First-principles data

SrNi12B6 (R-3m) was studied in PBEsol, where its density of states within about 0.4 eV of the Fermi level equals 0.507 states/eV per atom.
The neutral point defect Ti_Sn in TiPt6Sn (P4/mmm) (supercell size: 32 atoms, reference: pure elements) was studied in r2SCAN+D3(BJ)+SOC (remark: doubtful: it includes the strain energy of another functional's geometry), where its formation energy equals -1.8 eV.
The point defect F_O (3-fold site) in InMn2GaO6 (R3) (sublattice concentration 1/24) was studied in r2SCAN, where its lattice constant a equals 5.153 Å, its lattice constant c equals 14.08 Å, its mean distance from the doped site to its 3 nearest neighbours equals 2.145 Å and its change in volume per atom equals 1.285 %.
γ-Ba4Ta2O9 (P63/m) was studied in LDA (remark: doubtful: it includes the strain energy of another functional's geometry), where its formation energy equals -3.3 eV/atom.
Lu4Te2SeS (P2/m) was studied in HSE06, where its elastic Debye temperature equals 220.8 K.
The point defect Co_Rh in Hf3Rh2PdGaAl2 (Cm) (sublattice concentration 1/6) was studied in r2SCAN, where its density of states within about 0.4 eV of the Fermi level equals 0.436 states/eV per atom.
Within r2SCAN, the (11-20) PbSnO3 surface (R-3) (film thickness 8.2 Å) is found to have an ionization potential of 6.5 eV.
Within PBEsol, Na2TeF6 (P312) is found to have a bulk modulus of 27 GPa.